DFT results

compound  space group  system  functional  lattice thermal conductivity along [001] at room temperature obtained by solving the BTE with r2SCAN force constants [W m-1 K-1]
ordered W0.5Mo0.5Te2  Cm  temperature: 300  r2SCAN+rVV10  3.27
ordered CaSe0.5S0.5  R-3m  temperature: 300  r²SCAN  9.56